Q: What does r²SCAN give for the (001) surface of YCo2In (Pmma) (ending in In over Y)?
A: The mean of the two principal surface stresses (tension positive) is 0.7 N/m.

Task: estimate the HSE06 result for Ge on Ga's site next to a vacancy of Ga in wurtzite GaN (P63mc).
Answer: trap level Et − Ev (1+/0) 0.97 eV, trap depth Ec − Et (1+/0) 2.23 eV, trap level Et − Ev (0/1-) 1.47 eV, trap depth Ec − Et (0/1-) 1.73 eV, trap level Et − Ev (1-/2-) 1.90 eV and trap depth Ec − Et (1-/2-) 1.30 eV

Task: estimate the r2SCAN with HSE06 band edges result for Cu_{La} in Cu1 La1 S1 Te1 (P21/c) (remark: further charges may be stable).
Answer: trap level Et − Ev (1-/2-) 0.06 eV and trap depth Ec − Et (1-/2-) 1.00 eV

Q: What does r2SCAN+rVV10 with HSE06 band edges give for Te_{As} in As4 Sr3 (Fdd2) (16b (0.09 0.33 0.48), allowed μi giving the lowest defect E_form)?
A: The formation energy (EF = Eg/2) is 1.00 eV.

Q: What does r2SCAN+rVV10 give for a (102) slab of Be1 Te2 Zn1 (I-42d) (Te termination above Zn2Be2Te2)?
A: The surface energy is 0.51 J m-2.

Task: estimate the r²SCAN result for a (210) slab of zinc-blende MgS (half a layer of S termination above Mg, from the bulk band edges).
Answer: valence band maximum below the vacuum level 6.99 eV

Task: estimate the r2SCAN with HSE06 band edges result for interstitial H in BeZnSn2As4 (I-4).
Answer: trap level Et − Ev (1+/1-) 0.77 eV and trap depth Ec − Et (1+/1-) 0.38 eV

Q: What does r2SCAN with HSE06 band edges give for Ni_{V} in Bi1 O4 V1 (Pbcn) (under the most favorable growth conditions for the defect) (remark: further charges may be stable)?
A: The formation energy (EF = Eg/2) is 1.67 eV.

Q: What does r2SCAN with HSE06 band edges give for Al on Mg's site in post-perovskite MgGeO3 (Cmcm) (in the growth that favours it most)?
A: The formation energy at the VBM for charge state +1 is -2.02 eV and the formation energy at the VBM for charge state 0 is 2.70 eV.

Q: What does r2SCAN+U give for a (01-12) slab of F6 Mo1 W1 (R-3) (2 F termination above WMo, from the bulk band edges)?
A: The CBM depth below vacuum is 2.39 eV.

Task: estimate the r2SCAN with HSE06 band edges result for As_{Ga} in As3 Ga4 P1 (P-43m) (remark: further charges may be stable).
Answer: emission linewidth at 300 K for electron capture by the +1 charge state 0.24 eV

Task: estimate the r²SCAN result for a (100) slab of Ni5 Pt2 (C2/m) (Ni termination above Ni and Ni and, on the other side, Ni termination above Ni and Pt).
Answer: mean E_surf 2.43 J m-2 and average isotropic surface stress (positive = tensile) 1.5 N/m

Q: What does r²SCAN give for a (110) slab of antiperovskite Y3AlC (half a layer of Y termination above YAlC)?
A: The surface energy is 1.38 J m-2.

Task: estimate the HSE06 result for a P_{Si}-H_{i} pair in Hf1 O4 Si1 (I41/amd).
Answer: binding energy (Fermi level at the valence band maximum, isolated defects minus complex) -0.37 eV, binding energy (Fermi level in the middle of the gap, isolated defects minus complex) -0.37 eV and binding energy (neutral pair from neutral constituents, isolated defects minus complex) 3.93 eV

Q: What does r2SCAN+rVV10 with HSE06 band edges give for Se on Si's site in SiSe2 (P21/c) (site 4e at 0.12 0.06 0.12) (remark: further charges may be stable)?
A: The emission bandwidth at 300 K for hole capture by a center of charge -1 is 0.47 eV.

Task: estimate the r²SCAN result for Sn_{i} diffusion in wurtzite AlN (charge state 0) (remark: r2SCAN's barrier changed by +0.33 eV from the smaller supercell to the larger, so it may not be converged in the cell's size).
Answer: migration barrier within the (0 0 1) plane 1.25 eV and upper bound on the 3D migration barrier 1.66 eV

Task: estimate the r²SCAN result for neutral V_{Cu} in Co8 Cu1 Hf3 (R3m) (Cu-rich).
Answer: defect formation energy (no ionic relaxation) 1.88 eV and total magnetic moment change ΔM -0.6 Bohr magnetons

Q: What does HSE06 give for Cr_{C} in C1 N4 Si2 (Aea2)?
A: The trap level Et − Ev (1-/2-) is 3.99 eV, the trap depth Ec − Et (1-/2-) is 1.80 eV, the trap level Et − Ev (2-/3-) is 5.64 eV, the trap depth Ec − Et (2-/3-) is 0.15 eV, the trap level Et − Ev (3-/4-) is 5.70 eV and the trap depth Ec − Et (3-/4-) is 0.09 eV.

Q: What does r²SCAN give for In_{i} diffusion in θ-Al2O3 (charge state +3) (remark: The r2SCAN search in the smaller supercell gave a path whose top lies 0.5 eV above this path's highest saddle in that same cell; In r2SCAN a form with the displaced host atom further from the guest, or the host further rearranged, lies up to 0.5 eV below the lowest compact form; The r2SCAN search in 100 sites also met a path whose top is at only about 0.8 eV)?
A: The E_mig along [0 1 0] is 1.06 eV, the activation barrier for migration along the (2 0 -1) plane (upper bound) is 1.95 eV and the upper bound on the 3D migration barrier is 2.00 eV.

Task: estimate the r²SCAN result for a (0001) slab of Au2 Th1 (P6/mmm) (2 Au termination above Th).
Answer: work function φ 4.69 eV

Task: estimate the r2SCAN with HSE06 band edges result for C on N's site in Mg2InPN4 (Pmn21) (site 2a at 0 0.39 0.08, in equilibrium with the phases into which the crystal would decompose).
Answer: formation energy (EF = Eg/2) 3.55 eV

Task: estimate the r²SCAN result for a random mixed crystal of Ta0.25Ti0.75B2 (P6/mmm).
Answer: heat of formation -1.04 eV per atom

Task: estimate the HSE06 result for a Ca_{Zr}-Y_{Zr} pair in monoclinic ZrO2 (P21/c) (remark: the host may rearrange around Ca_Zr–Y_Zr(0); the host may rearrange around Ca_Zr–Y_Zr(-1)).
Answer: trap level Et − Ev (0/1-) 0.89 eV and trap depth Ec − Et (0/1-) 4.32 eV

Q: What does r²SCAN give for a (001) slab of Co4 Ge6 Mn1 (I-42m) (2 Ge termination above 2 Co)?
A: The surface energy is 1.49 J m-2.